Simulation summary

TaWOsB in Cmc2₁ by DFT (PBEsol) => volume 13.1 Å³/atom